Calculated properties

Calculations on GaAgCl₃Br [P1] (-1% uniaxial strain along [100]) with HISS yield a computed smallest direct gap of 5.471 eV.

With HSE06 hybrid DFT, we obtain for V₂GaAlO₈ [C2/m] a computed smallest direct gap of 4.937 eV.

With GW (G₀W₀@PBE), we obtain for ZnCaAsF [P4/nmm] a computed smallest direct gap of 1.874 eV.

With MGGAC, we obtain for TiPbF₆ [Fm3̄m] (-3% uniaxial strain along [001]) a computed smallest direct gap of 3.912 eV.

With DFT (PBEsol), we obtain for chalcopyrite BeSiN2 [I-42d] (at 7.5 GPa) a computed smallest direct gap of 3.400 eV.

Calculations on BeCdO2 [I-42d] (at 6 GPa) with N12-SX yield a computed smallest direct gap of 3.229 eV.

Calculations on PNO [I2₁2₁2₁] with revM11 yield a computed smallest direct gap of 12.77 eV.

Calculations on Li₂Ca₂SbBi [P6̄m2] with PBE0 yield a computed smallest direct gap of 2.236 eV.